Computed values

monoclinic Ag₂Hf₂NbPO₁₀ (space group C2) was studied in DFT-PBEsol (remark: doubtful: the cell and its end members may not have kept one structure), where its ΔE_mix vs. C2/c AgHfPO₅ and C2/c AgHfNbO₅ equals 10.03 meV atom⁻¹.